Formula; Space group; Method; Result
K2Ca2(CO3)3; R3; r2SCAN+rVV10; net magnetic moment 0.00 μB/atom
Hf5Ga3(10-10) slab; #193; r2SCAN meta-GGA; surface energy 2.05 J/m2